Calculated properties

harmonic transition-state theory on RPBE//rev-vdW-DF2 predicts that the elementary step CH3OH* → CH3O* + H* on CH2CHCH2-covered Mo(321) with 2.7 preadsorbed CH2CHCH2 per nm² (simulation cell of 1.11 nm² in the surface plane) (remark: any barrier to entering the layer is left out) has a log10 of the reactive sticking probability at 300 °C, assuming no blocking by the layer of -5.1. harmonic transition-state theory on r2SCAN+rVV10//rev-vdW-DF2 predicts that the reaction CH3CH2OH* → CH3CH2O* + H* on Rh(111) precovered with 1.9 acac per nm² (1.57 nm² cell, acac: acetylacetonate) (remark: the same calculation in rev-vdW-DF2 missed its lab check on clean surfaces' barriers; the barrier may be too high, as the path starts above the reactants' lowest state; any barrier to entering the layer is left out; the slab's lower magnetic state isn't used) has a log10 of the reactive sticking probability at 300 °C, assuming no blocking by the layer of -2.1. harmonic transition-state theory on r2SCAN+rVV10//rev-vdW-DF2 predicts that the reaction Ru(EtCp)2* → Ru(EtCp)* + (EtCp)* on Ru(0001) precovered with 7.5 CO per nm² (simulation cell of 1.59 nm² in the surface plane) (remark: the same calculation in rev-vdW-DF2 missed its lab check on clean surfaces' barriers; any barrier to entering the layer is left out; DFT didn't follow the whole path; may be too fast, as any rise to the separated fragments isn't counted) has a log10 of the reactive sticking probability at 300 °C, assuming no blocking by the layer of 0.0. harmonic transition-state theory on RPBE//rev-vdW-DF2 predicts that N2H4* → 2 NH2* over iridium(211) bearing 1.6 (EtCp) per nm² (simulation cell of 1.82 nm² in the surface plane) (remark: any barrier to entering the layer is left out) has a log10 of the reactive sticking probability at 300 °C, assuming no blocking by the layer of 0.0.